Calculated properties

r2SCAN+rVV10 gives monoclinic C16H12Cu2HgI4N2S [#15] a formation energy from the elements of -0.02 eV per atom.
r2SCAN+rVV10 gives tetragonal Ag2MgTiSe4 [#82] a formation energy from the elements of -0.81 eV per atom.
r2SCAN+rVV10 gives trigonal InNpSnCl6 [#163] a formation energy from the elements of -1.66 eV per atom.
DFT-r2SCAN gives tetragonal MgIr3Al2 [#123] a formation energy from the elements of -0.89 eV per atom.
DFT-r2SCAN gives trigonal YHf2P3 [#164] a formation energy from the elements of -1.55 eV per atom.
DFT-r2SCAN gives tetragonal Sc3Ga2Al [#123] a formation energy from the elements of -0.57 eV per atom.
r2SCAN+U gives orthorhombic Sr2YMn2AlO7 [#46] a formation energy from the elements of -2.96 eV per atom.
DFT-r2SCAN predicts that hexagonal CaIr6Ge3Si [#187] has a formation energy from the elements of -0.58 eV per atom.